Simulation summary

a collision-limit estimate on ωB97M(2)//PBE0-D3(BJ) run on gas-phase reaction Si(NMe2)(OMe)3 → Si(OMe)3 + NMe2 (remark: not checked against measurements) finished: upper-bound log10 k(p→∞) at 200 °C, with k in s⁻¹ = -27.9, upper-bound log10 k(p→∞) at 300 °C, with k in s⁻¹ = -19.6, upper-bound log10 k(p→∞) at 400 °C, with k in s⁻¹ = -13.8
a collision-limit estimate on CCSD(T)//PBE0-D3(BJ) run on gas-phase reaction TaCl4(OPh) → TaCl4 + OPh (remark: not checked against measurements) finished: upper-bound log10 k(p→∞) at 200 °C, with k in s⁻¹ = -16.3, upper-bound log10 k(p→∞) at 300 °C, with k in s⁻¹ = -10.0, upper-bound log10 k(p→∞) at 400 °C, with k in s⁻¹ = -5.7